Calculated properties

TbNiGa (P-62m) by DFT (PBE) → shear modulus 33 GPa, Young's modulus 89 GPa
I6MgNb (No. 22) by r2SCAN+rVV10 → density 5.01 g/cm³, cohesive energy 2.93 eV/atom, states at Fermi level 0.139 per eV per atom
ClInO (No. 59) by rev-vdW-DF2 → density 4.64 g/cm³, energy above competing phases -5 meV/atom; vs expt.: density 4.64 g/cm³
Sr2Fe4Cr2O11 (C2) by r2SCAN+U → magnetic moment 0.00 μB per atom
LaNiP (P63/mmc) by r2SCAN meta-GGA → volume 19.1 Å³ per atom
Al3BO6 (No. 2) by r2SCAN meta-GGA → volume 8.2 Å³ per atom
Ba3FeO7Os (No. 8) by r2SCAN+U (remark: the magnetic order is undecided) → largest atomic moment 3.58 μB, magnetisation 0.11 T, lead of parallel spins over the best other order -136 meV per magnetic atom
Cs2Cu2O4Pd (No. 11) by r2SCAN meta-GGA → magnetic moment 0.00 μB per atom
F7Li2U (No. 160) by r2SCAN meta-GGA (remark: the magnetic order is undecided) → magnetic moment 0.10 μB per atom
B-type O3Sm2 by HSE06 hybrid DFT (remark: 4f levels left out) → calculated band gap 5.33 eV; vs expt.: O3Sm2 (B-form, C2/m): optical gap 5.04 eV (film, 298 K, UV absorption edge)
RbZn4P3 (P4/mmm) by r2SCAN meta-GGA → electronic permittivity by r2SCAN 8.57
F4VZn (No. 109) by r2SCAN meta-GGA → volume 12.0 Å³ per atom
CaLi2O4Ti (No. 31) by r2SCAN+U → density 2.91 g/cm³, energy above competing phases 38 meV/atom
IMn2P (No. 164), transition: Néel by PBE force theorem → Curie-Weiss temperature by the force theorem -2128 K, magnon bandwidth by the force theorem 157 meV, magnon speed by the force theorem 19.5 km/s
CrFeO3 (No. 148) by r2SCAN meta-GGA → largest atomic moment 3.77 μB, magnetisation 0.47 T, lead of parallel spins over the best other order -209 meV per magnetic atom
B3H3K (No. 225) by DFT (PBE) → formation energy -0.30 eV per atom